adsorbed HCOOH on Ru(0001) bearing 1.3 preadsorbed 2,3-dimethylbutadiene (dmbd) molecules per nm², 1.59 nm² cell, dmbd: 2,3-dimethylbutadiene | RPBE//rev-vdW-DF2 (remark: the same calculation in rev-vdW-DF2 missed its lab check on clean surfaces; the clean surface's cell may differ in width) | adsorption energy difference from the bare surface (positive if weaker) 0.05 eV
non-crystalline In–Ga–Zn oxide with [In]:[Ga]:[Zn] = 1:3:2, O atom (bonded to 2 Ga and 1 Zn; 2.55 Å from the defect) (the lower in coupling of 2 such) at interstitial H (charge -1; as H on metal; nearest metals Ga at 1.8 Å, In at 2.1 Å, Ga at 2.5 Å, Zn at 2.6 Å and Ga at 2.6 Å) | HSE06 on r²SCAN geometries (remark: such values missed their lab check; a learned potential made the glass; usually not the lowest form at this charge) | C_Q(¹⁷O) 5.75 MHz
amorphous In-Ga-O with In:Ga = 1:1, O atom (bonded to 1 In and 2 Ga at 1.82 to 2.27 Å), defect-free, quenched sample 6 | HSE06 on r²SCAN geometries (remark: such values missed their lab check; a learned potential made the glass) | C_Q(¹⁷O) -4.16 MHz
substrate-free HfO₂ film 6 cation layers thick, cut parallel to the (010) plane of the non-polar Pbcn crystal, indexed on a 4.9 × 5.7 × 5.2 Å cell, with 2 H2O taken up on each face per 25 Å² cell | one-shot HSE06 on r²SCAN+rVV10 orbitals and geometries (remark: this method missed its lab check; it may have no barrier to the lower form; sensitive to the arrangement of H; only metastable; the k-mesh can miss a band edge) | ionization energy (IE) from the bulk VBM to the higher of the two faces' vacuum levels 7.50 eV | IP (bulk VBM, lower-vacuum-level side) 7.47 eV